{"compound": "stepped Ir(211) slab with one Al-for-Ir substitution in its topmost atomic plane", "method": "rev-vdW-DF2", "height of the aluminum atom over the uppermost atoms of the pristine surface [Å]": 0.03, "Al displacement from the ideal lattice site [Å]": 0.04, "minimum Al–Ir interatomic distance [Å]": 2.65, "net Bader charge of Al [e]": 1.57, "maximum relaxation distance of any host atom [Å]": 0.03}